Simulation summary

crystal & case & theory & remark & result \\
\hline
reduced-density amorphous InGaZnO$_4$ (ρ = 5.53 g cm⁻³) & O atom (bonded to 2 In, 1 Ga and 1 Zn; 3.50 Å from the defect) at interstitial H (charge +1; as a hydroxyl; nearest metals Zn at 2.5 Å, Ga at 2.7 Å, In at 2.8 Å, Zn at 2.9 Å and Zn at 3.0 Å) & LAK on r²SCAN geometries & such values missed their lab check; a learned potential made the glass & nuclear quadrupole coupling constant C_Q of ¹⁷O 1.12 MHz \\
low quartz (SiO$_2$) & (V$_{\mathrm{O}}$ + V$_{\mathrm{O}}$) complex, charge -1, spin 1/2, about C2 symmetry, nucleus: O with 2 Si at 1.62 Å, 6.03 Å from the atom with the most spin, mean of 2 alike & DD-PBE0 on HSE06 geometries & - & ¹⁷O hyperfine coupling (A$_{xx}$ + A$_{yy}$ + A$_{zz}$)/3 -3.12 MHz; anisotropic part b of the ¹⁷O hyperfine interaction (A∥ = a$_{iso}$ + 2b) -0.15 MHz; eQV_zz/h at the ¹⁷O nucleus -5.65 MHz; Voronoi spin population of the atom 0.001 electrons \\
w-Zn0.67Mg0.33O with 8.33% Se on the anion sublattice & σ = 0, single SQS configuration, Zn32Mg16O44Se4 & LDA & not checked against measurements & low-frequency dielectric constant for E ⊥ c, clamped cell 8.29; clamped static relative permittivity along the c axis 9.57 \\
clean ruthenium (0001) surface & reaction Ru(EtCp)2 → C14H17Ru* + H* (by C-H scission; Ru(EtCp)2 = bis(ethylcyclopentadienyl)ruthenium) at a full inhibitor layer of pyridine (bound by pyridine → pyridine*; 2.5 per nm²), 1.57 nm² cell & r²SCAN+rVV10 & not checked against measurements; other bonds change too; the inhibitors move aside, over an unknown barrier & transition-state energy relative to the separated reactants 0.16 eV; transition-state energy relative to the adsorbed state 1.08 eV; ΔE$_{TS}$, inhibited minus uninhibited surface, each at its best site 2.45 eV; reaction energy with the products still adsorbed, referenced to the separated reactants -0.64 eV \\
the gas-phase dissociative ionization e⁻ + LaMe → La⁺ + CH3 + 2 e⁻ & - & ωB97M-V//ωB97X-D3(BJ) & not checked against measurements; an atom's spin-orbit lowering may be too small & 0 K thermochemical threshold energy 8.17 eV \\
hexagonal MoS$_2$ (2H, P63/mmc) with 12.5% Nb occupancy of the Mo site (2.3×10²¹ Nb atoms/cm³) & bulk layered crystal, periodic array of neutral dopants, at the undoped r2SCAN+rVV10 lattice, no spin-orbit coupling & r²SCAN on r²SCAN+rVV10 geometries & the same calculation in HSE06 missed its lab check & c-axis optical effective mass of the pure host with the Fermi level rigidly shifted to give the same hole density 1.17 m_e; hole optical effective mass perpendicular to c from the rigid bands of the pristine host at equal carrier density 0.885 m_e \\
Si & Se$_{\mathrm{Si}}$ center, charge +1, spin 1/2, about Td symmetry, nucleus: Si with 4 Si at 2.36 Å, 5.83 Å from the atom with the most spin, mean of 12 alike & HSE06 & the isotropic part lacks core polarization & ²⁹Si principal hyperfine coupling constant (smallest in magnitude) -12.6 MHz; ²⁹Si principal hyperfine coupling constant (intermediate in magnitude) -12.6 MHz; largest-magnitude principal value of the ²⁹Si hyperfine tensor -13.8 MHz \\
Si0.5Ge0.5(100)-(2×1), with one F on each dimer atom & etch step (*Si)2(*SiF)GeF + HF(g) → (*Si)2GeF2 + *SiHF (HF breaking the Ge-Si dimer bond), at a site where one Ge atom starts bonded to F at 1.74, Si at 2.40, Si at 2.41, Si at 2.46 Å, 1.22 nm² cell & r²SCAN+rVV10 & not checked against measurements; one random arrangement of the alloy & E$_{ads}$ of the reactant prior to reaction (more negative = stronger binding) -0.47 eV; energy of the product relative to the separated reactants -0.87 eV \\